r2SCAN meta-GGA run on Bi2RuFeO6 (R3), +1.6% uniaxial strain along [0001] finished: average lateral strain = -0.378 %